{"formula": "MgIn", "sg": "P4/mmm", "case": "(001) surface, ending in In over Mg", "xc": "r2SCAN", "vacuum work function [eV]": 4.34}
{"formula": "orthorhombic aluminum molybdate", "case": "Cl on the O site, Wyckoff position 8d at (0.17, 0.14, 0.19)", "xc": "r2SCAN with HSE06 band edges", "full width at half maximum of the emission band at room temperature for hole capture at charge 0 [eV]": 0.73}
{"formula": "InAl2As3", "sg": "Cc", "case": "vacant In site, at the defect's most favorable μ limit", "xc": "r2SCAN+rVV10 with HSE06 band edges", "remark": "further charges may be stable", "E_form at the VBM (q = +1) [eV]": 2.29, "E_form at the VBM (q = 0) [eV]": 3.51, "E_form at the VBM (q = -1) [eV]": 4.05, "E_form at the VBM (q = -2) [eV]": 4.77, "E_form at the VBM (q = -3) [eV]": 6.04}
{"formula": "SnTe1−xAsx (x = 0.767)", "sg": "Fm-3m", "case": "random solid solution", "xc": "r2SCAN+rVV10", "remark": "The cell didn't keep the structure that is given, since the atoms of one kind of site moved 0.17 Å together and it was strained by 5%, so its values are those of a distorted form", "E_f [eV atom⁻¹]": -0.10}
{"formula": "SrY2O4 (strontium yttrium oxide)", "sg": "Fd-3m", "case": "Mg on the Y site, at the defect's most favorable μ limit", "xc": "r2SCAN with HSE06 band edges", "ΔH_f (E_F = E_VBM + E_g/2) [eV]": 0.82}
{"formula": "GeVO2", "sg": "C2/m", "xc": "r2SCAN+U", "E_f [eV atom⁻¹]": -1.75}
{"formula": "La2RhIn8", "sg": "P4/mmm", "case": "(113)-oriented surface, terminated by 2 In, with LaIn beneath", "xc": "r2SCAN", "vacuum work function [eV]": 3.75}
{"formula": "ErAl2", "sg": "Fd-3m", "case": "(100) surface, ending in 2 Al over Er", "xc": "r2SCAN", "vacuum work function [eV]": 4.20}
{"formula": "NaBaPdH3", "sg": "P63/mmc", "case": "(10-11) surface, ending in half a plane of Na over BaH, from the bulk band edges", "xc": "HSE06", "VBM depth below vacuum [eV]": 2.94}
{"formula": "YAl7N8", "sg": "Cm", "case": "Mg on the Y site, at the defect's most favorable μ limit", "xc": "r2SCAN with HSE06 band edges", "remark": "further charges may be stable; Its formation energy is below zero at every Fermi level, so either the crystal takes up this defect in bulk, or a competing phase that would limit it isn't listed", "ΔH_f (E_F = E_VBM + E_g/2) [eV]": -1.59}
{"formula": "Ba3(BO3)As", "sg": "P63/mmc", "xc": "r2SCAN", "theoretical E_g^dir [eV]": 2.03}
{"formula": "CaIrIn2Ga2", "sg": "Pmma", "case": "(100) surface, ending in In over CaIrGa", "xc": "r2SCAN", "vacuum work function [eV]": 3.90}